At the r²SCAN+SOC level, the point defect Na_Sr in SrCa₂Zn₂ in C2/m, monoclinic (1-in-5 replacement) shows an electronic DOS in a window of about ±0.4 eV centered on the Fermi energy of 0.791 states/eV per atom.
According to rVV10, Ti₆ZnBi in Pm3̄, cubic has an electronic DOS in a window of about ±0.4 eV centered on the Fermi energy of 1.427 states/eV per atom.
At the r2SCAN meta-GGA level, Sn substituting for Zr (site 2 of 4) in Zr4NbC2N3 in R3m (25% Sn) shows an electronic DOS in a window of about ±0.4 eV centered on the Fermi energy of 0.197 states/eV per atom.
According to HSEsol, the point defect Vac_Ag⁰ in Pd₆NiAg in P4/mmm, tetragonal (supercell of 32 atoms) has an electronic DOS in a window of about ±0.4 eV centered on the Fermi energy of 0.470 states/eV per atom, a near-EF spin polarization of -52.41 %, a net μ_spin per cell of 13.47 Bohr magnetons and a maximum local spin moment of 1.470 Bohr magnetons.
At the DFT (PBEsol) level, Rb2NbI6 in Fm-3m shows an electronic DOS in a window of about ±0.4 eV centered on the Fermi energy of 0.700 states/eV per atom.
At the r²SCAN+D3(BJ) level, the point defect Ru_Al⁰ (next to 6 Al and 8 Ru) in Ru₃PdAl₄ in Pmmm, orthorhombic (supercell of 32 atoms) shows an electronic DOS in a window of about ±0.4 eV centered on the Fermi energy of 0.491 states/eV per atom.
At the DFT (PBEsol) level, the point defect Cu_W in WRh₃ in P6₃/mmc, hexagonal (1-in-6 replacement) shows an electronic DOS in a window of about ±0.4 eV centered on the Fermi energy of 0.815 states/eV per atom.
At the DFT-LDA level, the point defect Ir_In (6-fold site) in Pt₂In₃ in P3̄m1, trigonal (1-in-18 replacement) shows an electronic DOS in a window of about ±0.4 eV centered on the Fermi energy of 0.358 states/eV per atom.
At the r²SCAN+D3(BJ)-ATM level, PdAu in C2/m, monoclinic shows an electronic DOS in a window of about ±0.4 eV centered on the Fermi energy of 0.858 states/eV per atom.
At the HSE12s level, the point defect P_O (next to 2 Cu) in Ca₂CuO₃ in Immm, orthorhombic (1-in-15 replacement) shows an electronic DOS in a window of about ±0.4 eV centered on the Fermi energy of 0.016 states/eV per atom.
According to DFT (PBEsol), the point defect Vac_Ca⁰ in Ca₆InO₈ in Fm3̄m, cubic (supercell of 30 atoms) has an electronic DOS in a window of about ±0.4 eV centered on the Fermi energy of 0.903 states/eV per atom.
According to r²SCAN+SOC, the point defect Ru_Zr in Al₄Zr₂C₅ in R3̄m, rhombohedral (1-in-8 replacement) has an electronic DOS in a window of about ±0.4 eV centered on the Fermi energy of 0.207 states/eV per atom.
At the HSE06 hybrid DFT level, the point defect Vac_Ca⁰ in Ca₂Ag₄Al₅ in Fmmm, orthorhombic (supercell of 33 atoms) shows an electronic DOS in a window of about ±0.4 eV centered on the Fermi energy of 0.292 states/eV per atom.
According to r2SCAN meta-GGA, Hf₄Ir₃Cu in I4/mmm, tetragonal has an electronic DOS in a window of about ±0.4 eV centered on the Fermi energy of 0.547 states/eV per atom.
At the mBEEF level, a neutral C interstitial in HfTi2Ge2 in P4/mbm (30-atom cell) shows an electronic DOS in a window of about ±0.4 eV centered on the Fermi energy of 0.624 states/eV per atom.
According to HSE06 hybrid DFT, Ta₆W₅Ru in Immm, orthorhombic has an electronic DOS in a window of about ±0.4 eV centered on the Fermi energy of 0.480 states/eV per atom.
According to HSE06 hybrid DFT, the point defect Ga_Pd⁰ (next to 2 Ga, 2 Ge and 8 Pd) in Pd₈Ga₂Ge in Immm, orthorhombic (supercell of 33 atoms) has an electronic DOS in a window of about ±0.4 eV centered on the Fermi energy of 0.259 states/eV per atom.
According to r2SCAN meta-GGA, the point defect Vac_Al⁰ (4-fold site) in CaAgAl₆ in P4/mmm, tetragonal (supercell of 32 atoms) has an electronic DOS in a window of about ±0.4 eV centered on the Fermi energy of 0.263 states/eV per atom.
At the DFT (PBEsol) level, the point defect B_C (site 1 of 2) in Hf₅C₄O in C2/m, monoclinic (1-in-12 replacement) shows an electronic DOS in a window of about ±0.4 eV centered on the Fermi energy of 0.207 states/eV per atom.
At the BLYP level, PtIn₅ in Fmmm, orthorhombic shows an electronic DOS in a window of about ±0.4 eV centered on the Fermi energy of 0.265 states/eV per atom.
At the r2SCAN meta-GGA level, NaHfZr₂O₆ in Cm, monoclinic shows an electronic DOS in a window of about ±0.4 eV centered on the Fermi energy of 0.311 states/eV per atom.
According to HSE12s, the point defect B_C in V₄AlC₂P in P6̄m2, hexagonal (1-in-8 replacement) has an electronic DOS in a window of about ±0.4 eV centered on the Fermi energy of 0.296 states/eV per atom.
At the r²SCAN+SOC level, the point defect Vac_In⁰ (site 2 of 2) in Au₁₂AgIn₃ in Amm2, orthorhombic (supercell of 32 atoms) shows an electronic DOS in a window of about ±0.4 eV centered on the Fermi energy of 0.311 states/eV per atom.
According to r2SCAN meta-GGA, a neutral H interstitial in CaSc2Pd2 in P4/mbm (30-atom cell) has an electronic DOS in a window of about ±0.4 eV centered on the Fermi energy of 0.748 states/eV per atom.
According to DFT-LDA, Zr3NiSi3 in C2/m has an electronic DOS in a window of about ±0.4 eV centered on the Fermi energy of 0.480 states/eV per atom.
At the r2SCAN meta-GGA level, Ni substituting for Rh in RhCo3Al4 in P4/mmm (1 in 4) (remark: doubtful) shows an electronic DOS in a window of about ±0.4 eV centered on the Fermi energy of 0.299 states/eV per atom, a near-EF spin polarization of 22.34 %, a net μ_spin per cell of 1.317 Bohr magnetons and a maximum local spin moment of 0.624 Bohr magnetons.
According to HSE12s, the point defect Rh_Mn in CrB-type MnB (1-in-12 replacement) (remark: doubtful: it relaxed to a cell whose proportions differ from the given one's by over 8%) has an electronic DOS in a window of about ±0.4 eV centered on the Fermi energy of 0.188 states/eV per atom, a near-EF spin polarization of -3.14 %, a net μ_spin per cell of 44.26 Bohr magnetons and a maximum local spin moment of 4.177 Bohr magnetons.
According to r2SCAN meta-GGA, the point defect Pb_In (11-fold site) in Ni₄Ag₃In₃ in P3̄m1, trigonal (1-in-9 replacement) has an electronic DOS in a window of about ±0.4 eV centered on the Fermi energy of 0.557 states/eV per atom.
According to DFT (PBEsol), the point defect Nᵢ⁰ in NbCo₉Al₂ in P4/mmm, tetragonal (supercell of 48 atoms) has an electronic DOS in a window of about ±0.4 eV centered on the Fermi energy of 1.219 states/eV per atom, a near-EF spin polarization of -50.18 %, a net μ_spin per cell of 32.01 Bohr magnetons and a maximum local spin moment of 1.482 Bohr magnetons.
At the optB86b-vdW level, Y₄Au₃Zn in P4/mmm, tetragonal shows an electronic DOS in a window of about ±0.4 eV centered on the Fermi energy of 0.747 states/eV per atom.
According to r2SCAN meta-GGA, Ba₅Ca in P6̄2m, hexagonal has an electronic DOS in a window of about ±0.4 eV centered on the Fermi energy of 1.667 states/eV per atom, a single-crystal elastic constant C11 of 11.68 GPa, a single-crystal elastic constant C12 of 11.29 GPa, a single-crystal elastic constant C13 of 1.49 GPa, a single-crystal elastic constant C33 of 21.99 GPa and a single-crystal elastic constant C44 of 3.61 GPa.
At the r2SCAN meta-GGA level, a vanadium-for-hafnium substitution in Hf₂IrNi₃Si₄ in P4̄m2, tetragonal (1-in-8 replacement) shows an electronic DOS in a window of about ±0.4 eV centered on the Fermi energy of 0.331 states/eV per atom, a near-EF spin polarization of 8.00 %, a net μ_spin per cell of 1.707 Bohr magnetons and a maximum local spin moment of 2.076 Bohr magnetons.